First-principles data

rigid-ion Morse (force field) predicts that trigonal ordered Mg0.5Zn0.5O (P3m1, #156) has an energy relative to the Cm order with 56% unlike pairs of 0.899 meV/atom.